Computed values

Formula; Space group; System; Functional; Remark; Result
Zn₈N₄H₃F; C222; -; HSE06; doubtful: the cell and its end members may not have kept one structure; alloy formation enthalpy from the I41/amd parent compounds Zn₂NF and Zn₂NH -5.928 meV per atom
ZnC; P6₃/mmc; Ga_Zn, 25% Ga; r2SCAN+D3(BJ); -; "lattice constant a 2.491 Å; average distance from the impurity site to the 6 nearest atoms 2.491 Å"
Al2NP; Pmc21; (110) surface, 9.0 Å film; HLE17; -; valence band maximum below the vacuum level 6.47 eV
MgTi₄O₈; F4̄3m; (001) facet, 4.2 Å film; HSE06; -; E_vac − EF 2.92 eV
Cs₂CdPb; Cmcm; K_Cs, 25% K; HSE06; -; "calculated largest eigenvalue gap in the neighborhood of the Fermi level 0.519 eV; calculated HOMO-LUMO gap 0.519 eV"
indium orthovanadate-V; -; Zn_V, 1 in 4; r²SCAN; -; "lattice constant a 4.812 Å; unit-cell edge length b 5.574 Å; lattice constant c 5.000 Å; average distance from the impurity site to the 6 nearest atoms 2.027 Å; lattice volume change on a per-atom basis 1.661 %"
λ-manganese(IV) oxide; -; neutral Fᵢ, 24-atom cell, O-rich; HSE06; "not the ground state; doubtful: it includes the strain energy of another functional's geometry"; E_f 2.29 eV
HfFe5; F-43m; Ni substituting for Fe (16-fold site), 1 in 20; HSE06; doubtful: it includes the strain energy of another functional's geometry; substitution energy 0.67 eV
Sr₂ScIr₄Ge₃; P4̄m2; neutral Sc_Ir (site 1 of 3), 30-atom cell; PBEsol; -; near-Fermi-level density of states (DOS, window half-width ≈ 0.4 eV) 0.508 states/eV per atom
Fe5Co; P-3m1; -; PBEsol+SOC; -; magnetic moment per atom 2.26 μB/atom
γ2-Mn5Al8; R3m; Mo substituting for Mn (next to 7 Al and 5 Mn), 1 in 10; PBEsol; -; "near-Fermi-level density of states (DOS, window half-width ≈ 0.4 eV) 0.682 states/eV per atom; spin polarization ratio near the Fermi energy -5.44 %; net spin magnetization integrated over the cell 1.128 Bohr magnetons; largest local spin magnetic moment μ_spin 0.783 Bohr magnetons"
ordered NbAs₀.₃₇₅P₀.₆₂₅; Cmm2; neutral V_Nb (site 3 of 5), 32-atom cell; r2SCAN+SOC; -; near-Fermi-level density of states (DOS, window half-width ≈ 0.4 eV) 0.402 states/eV per atom
ZrNbMn₄; P3̄m1; -; r²SCAN; doubtful: the cells may be in different spin or electronic states, so their differences needn't come from the stated change; "stiffness matrix element C33 206.9 GPa; stiffness matrix element C44 80.90 GPa"
HfZr₂S₄Se₂; P3m1; Lu_Hf, 1 in 4; r2SCAN+D3(BJ); doubtful; substitution energy 0.22 eV
Cr₃Mn₃O₈; C2/m; W_Cr (site 1 of 2), 1 in 6; N12; "not the ground state; doubtful: the moment doesn't fit the electron count, so bands are partly filled on this k-mesh"; "net spin magnetization integrated over the cell 40.17 Bohr magnetons; largest local spin magnetic moment μ_spin 4.251 Bohr magnetons"
Zr₂PtGe₂; C2/m; -; r²SCAN; -; θD from elastic constants 338.5 K
HfSTe; -; Ti substituting for Hf (12-fold site) in a sheet, 1 in 12; r2SCAN+D3(BJ)-ATM; -; E_vac − EF 5.04 eV
CmAs; Fm-3m; (001) surface, 5.8 Å film; r²SCAN; -; magnetic moment per atom 3.50 μB/atom
NbGaF6; P312; W substituting for Nb, 1 in 6; optB88-vdW; -; "calculated largest eigenvalue gap in the neighborhood of the Fermi level 2.795 eV; calculated HOMO-LUMO gap 0.000 eV"
tungsten digermanide (WGe₂); I4/mmm; (101) facet, 12.3 Å film; r²SCAN; -; E_vac − EF 4.93 eV
Ti2PdSi2; C2/m; -; LDA; -; near-Fermi-level density of states (DOS, window half-width ≈ 0.4 eV) 0.633 states/eV per atom
ordered Sr₀.₅Ca₀.₅Te₂; P4/nbm; (100) facet, 13.7 Å film; r²SCAN; -; valence band maximum below the vacuum level 4.87 eV
Rh₁₅Ir₂Pt₁₉; Cm; middle pair; PET-OMat-S (machine-learned potential); -; E(pair) − E(isolated defects) -0.003 eV
Li₃Ti₄O₈; C2/m; Hf_Ti (site 1 of 3), 25% Hf; LDA; -; near-Fermi-level density of states (DOS, window half-width ≈ 0.4 eV) 0.267 states/eV per atom